With r2SCAN, we obtain for γ2-Zn3Au a g(EF) of 0.25 per eV per atom.